Computed values

At the r2SCAN with a full core hole level, an O atom (neighbours Ga at 1.82 Å (which has 4 O), Zn at 1.96 Å (4 O), In at 2.05 Å (5 O)) in reduced-density amorphous InGaZnO4 (ρ = 5.53 g cm⁻³) (defect-free, melt-quenched sample 2, broadened by 1 eV, energy scale aligned to the experimental peak of ZnO) (remark: such values missed their lab check; a learned potential made the glass) shows an onset of the O K-edge absorption (where the cross-section reaches 0.25 Mb) of 532.24 eV, a centroid of the O K-edge absorption (over 528 to 548 eV) of 538.58 eV, a peak energy of the O K-edge absorption (1st of 3 peaks) of 535.2 eV, a peak energy of the O K-edge absorption (2nd of 3 peaks) of 538.3 eV and a peak energy of the O K-edge absorption (3rd of 3 peaks) of 545.4 eV.